Calculated properties

reduced-density amorphous InGaZnO$_{4}$ (ρ = 5.53 g cm⁻³), Ga atom (neighbours O at 1.84, 1.88 and 1.88 Å; H at 1.58 Å; nearest metal Zn at 2.91 Å; 1.58 Å from the defect) at an O vacancy holding two H (charge 0; as two H on metals; the missing O was bonded to 1 In and 2 Ga; nearest metals Ga at 1.6 Å, In at 2.2 Å, Ga at 2.5 Å, Zn at 2.9 Å and Ga at 3.6 Å)
functional: r2SCAN ΔSCF
remark: not checked against measurements; a learned potential made the glass
Ga 2p chemical shift in binding energy, referenced to the average of all Ga sites in the defect-free film: -0.03 eV